DFT results

At the r2SCAN meta-GGA level, orthorhombic Re2WB (Cmcm) shows a net magnetic moment μ of 0.00 Bohr magnetons per atom. According to r2SCAN meta-GGA, BaMg6Si2As2 (I4/mmm) has a volume of 23.4 Å³ per atom.